formula, system, theory, effective coordination number around Ga, mean bond length of gallium atoms [Å], effective coordination number around Mg, mean bond length of magnesium atoms [Å], effective coordination number around Ge, mean bond length of germanium atoms [Å]
"layered hexagonal GaN alloyed with Mg and Ge (16.7% and 16.7% of the cation sublattice, respectively), flat layers imposed", "zero external stress, random alloy modelled by one Ga32Mg8Ge8N48 SQS", r²SCAN+rVV10, 3.8, 1.960, 4.4, 2.083, 4.0, 1.905